When Si₇C (P4̄3m) is calculated with Tersoff (force field), the energy of mixing from C and Si in the Fd-3m structure is 84.44 meV/atom.